Simulation summary

According to evGW0, iodic anhydride in P21/c has a computed energy gap of 4.63 eV.